DFT results

Calculations on an O atom (neighbours Ga at 1.81 Å (which has 4 O), Zn at 1.86 Å (3 O), In at 2.44 Å (4 O); 3.69 Å from the defect) at an O vacancy holding one H (charge -1; as H on metal; the missing O was bonded to 2 In and 1 Ga; nearest metals Ga at 1.7 Å, In at 2.6 Å, Ga at 3.2 Å, Zn at 3.3 Å and In at 3.5 Å) in low-density a-InGaZnO₄ model with ρ = 4.75 g·cm⁻³ with r²SCAN ΔSCF (remark: not checked against measurements; a learned potential made the glass; it may ionize in a larger cell; metals trap two of the electrons, and in HSE06 such forms are almost never as stable as charge +1; without the cell's charged background, about 0.2 eV higher per unit of positive charge) yield a core-electron binding energy shift ΔCEBE of O 1s from the O mean in the defect-free film of -0.89 eV.